First-principles data

According to r2SCAN+rVV10, C₁₁H₂₃Cl₂NSi₂Ti (P1̄) has a n(N 2p) per atom summed over filled states of 4.3, a mean energy of the filled nitrogen 2p states measured from the valence band edge of -2.91 eV, a n(H 1s) per atom summed over filled states of 0.7, a mean energy of the filled hydrogen 1s states measured from the valence band edge of -5.46 eV, a n(Ti 3d) per atom summed over filled states of 2.2 and a mean energy of the filled titanium 3d states measured from the valence band edge of -2.39 eV.
According to r2SCAN, As₄GeNi (P2₁/c) has a n(Ni 3d) per atom summed over filled states of 8.7, a band center ε_3d − E_F of occupied Ni states of -2.79 eV, a n(Ge 4s) per atom summed over filled states of 1.4, a band center ε_4s − E_F of occupied Ge states of -8.93 eV, a n(Ge 4p) per atom summed over filled states of 2.5 and a n(As 4s) per atom summed over filled states of 1.7.
At the r2SCAN level, Cr₂FeGe (Ama2) shows a n(Ge 4p) per atom summed over filled states of 3.3 and a band center ε_4p − E_F of occupied Ge states of -4.16 eV.
At the r2SCAN+rVV10 level, C₁₀H₇CuN₇O (P1̄) shows a n(N 2p) per atom summed over filled states of 3.8, a mean energy of the filled nitrogen 2p states measured from the valence band edge of -3.73 eV, a n(H 1s) per atom summed over filled states of 0.6 and a mean energy of the filled hydrogen 1s states measured from the valence band edge of -5.74 eV.